Simulation summary

[PET-OMat-S (machine-learned potential)] TaV6N7 (space group R-3): E_f = -1.05 eV per atom
[PET-OMAD-S (machine-learned potential)] PbHgZnTe3 (space group P3m1): E_f = -0.19 eV per atom